DFT results

TlTeO<sub>2</sub>F (Cm, #8) was studied in at 0 K, LDA, where its largest linear electro-optic coefficient at constant strain equals 12.55 pm/V, its maximum n³r (clamped) equals 157.0 pm/V and its maximum clamped EO figure of merit n³r/ε<sub>r</sub> (ε<sub>r</sub> in the field direction) equals 10.00 pm/V.
Within at 0 K, r2SCAN+rVV10, Ag2HgSI2 (Cmc21) is found to have a largest linear electro-optic coefficient at constant strain of 4.58 pm/V, a clamped n³r along the optimal direction of 53.9 pm/V and a maximum clamped EO figure of merit n³r/ε<sub>r</sub> (ε<sub>r</sub> in the field direction) of 5.29 pm/V.
LiBeBN<sub>2</sub> (Pmm2, #25) was studied in at 0 K, r2SCAN, where its largest linear electro-optic coefficient at constant strain equals 4.19 pm/V, its maximum n³r (clamped) equals 35.9 pm/V and its maximum clamped electro-optic figure of merit n³r/ε (ε along the field) equals 5.15 pm/V.
CaLa2B10O19 (C2) was studied in at 0 K, r2SCAN, where its largest linear electro-optic coefficient at constant strain equals 1.60 pm/V, its maximum clamped EO figure of merit n³r/ε<sub>r</sub> (ε<sub>r</sub> in the field direction) equals 0.96 pm/V and its clamped n³r along the optimal direction equals 8.0 pm/V.
Within at 0 K, the Pockels tensor, RbCaCl<sub>3</sub> (R-3c, #167) is found to have a largest linear electro-optic coefficient at constant strain of 0.00 pm/V, a maximum clamped EO figure of merit n³r/ε<sub>r</sub> (ε<sub>r</sub> in the field direction) of 0.00 pm/V and a clamped n³r along the optimal direction of 0.0 pm/V.
CdAlSbTe (Pmn21) was studied in at 0 K, r2SCAN, where its largest linear electro-optic coefficient at constant strain equals 4.56 pm/V, its maximum n³r (clamped) equals 121.7 pm/V and its maximum clamped electro-optic figure of merit n³r/ε (ε along the field) equals 10.67 pm/V.
GeAsH (R3m, #160) was studied in at 0 K, PBEsol, where its largest linear electro-optic coefficient at constant strain equals 11.08 pm/V, its maximum n³r (clamped) equals 89.9 pm/V and its maximum clamped EO figure of merit n³r/ε<sub>r</sub> (ε<sub>r</sub> in the field direction) equals 22.18 pm/V.
Li<sub>2</sub>GeWO<sub>6</sub> (R3, #146) was studied in at 0 K, r2SCAN, where its largest linear electro-optic coefficient at constant strain equals 6.99 pm/V, its clamped n³r along the optimal direction equals 76.8 pm/V and its maximum clamped EO figure of merit n³r/ε<sub>r</sub> (ε<sub>r</sub> in the field direction) equals 1.92 pm/V.
Within at 0 K, the Pockels tensor, LaAgNb<sub>4</sub>O<sub>12</sub> (P2/c, #13) is found to have a largest linear electro-optic coefficient at constant strain of 0.00 pm/V, a maximum clamped EO figure of merit n³r/ε<sub>r</sub> (ε<sub>r</sub> in the field direction) of 0.00 pm/V and a clamped n³r along the optimal direction of 0.0 pm/V.
SbO<sub>2</sub>(OH) (Fdd2, #43) was studied in at 0 K, r2SCAN, where its largest linear electro-optic coefficient at constant strain equals 0.47 pm/V, its maximum clamped EO figure of merit n³r/ε<sub>r</sub> (ε<sub>r</sub> in the field direction) equals 0.31 pm/V and its clamped n³r along the optimal direction equals 2.3 pm/V.
K2Si2O5 (Cc) was studied in at 0 K, r2SCAN, where its largest linear electro-optic coefficient at constant strain equals 0.66 pm/V, its maximum clamped electro-optic figure of merit n³r/ε (ε along the field) equals 0.34 pm/V and its maximum n³r (clamped) equals 2.4 pm/V.
Mg<sub>2</sub>SnGeP<sub>4</sub> (I-4, #82) was studied in at 0 K, r2SCAN, where its largest linear electro-optic coefficient at constant strain equals 3.43 pm/V, its clamped n³r along the optimal direction equals 81.9 pm/V and its maximum clamped EO figure of merit n³r/ε<sub>r</sub> (ε<sub>r</sub> in the field direction) equals 7.68 pm/V.
Ca<sub>3</sub>La<sub>3</sub>(BO<sub>3</sub>)<sub>5</sub> (P6<sub>3</sub>mc, #186) was studied in at 0 K, r2SCAN, where its largest linear electro-optic coefficient at constant strain equals 0.35 pm/V, its clamped n³r along the optimal direction equals 2.3 pm/V and its maximum clamped EO figure of merit n³r/ε<sub>r</sub> (ε<sub>r</sub> in the field direction) equals 0.17 pm/V.
Within at 0 K, r2SCAN, Li<sub>2</sub>CaHfO<sub>4</sub> (I-4m2, #119) is found to have a largest linear electro-optic coefficient at constant strain of 1.98 pm/V, a clamped n³r along the optimal direction of 13.2 pm/V and a maximum clamped EO figure of merit n³r/ε<sub>r</sub> (ε<sub>r</sub> in the field direction) of 0.65 pm/V.
Within at 0 K, r2SCAN+rVV10, Cs<sub>2</sub>SnICl<sub>3</sub> (Aem2, #39) is found to have a largest linear electro-optic coefficient at constant strain of 115.37 pm/V, a clamped n³r along the optimal direction of 904.6 pm/V and a maximum clamped EO figure of merit n³r/ε<sub>r</sub> (ε<sub>r</sub> in the field direction) of 28.06 pm/V.
Within at 0 K, r2SCAN, MgGeP2 (I-42d) is found to have a largest linear electro-optic coefficient at constant strain of 3.54 pm/V, a maximum n³r (clamped) of 86.1 pm/V and a maximum clamped electro-optic figure of merit n³r/ε (ε along the field) of 8.12 pm/V.